Calculated properties

BiGaF6 in R-3, +1% biaxial strain in the (11-20) plane, other dimensions held | PBEsol | lowest zone-center optical phonon frequency (negative if imaginary): 93.91 cm⁻¹
ZnPd2Al4 in Cmmm | PET-OMat-S (machine-learned potential) | incompressibility: 112 GPa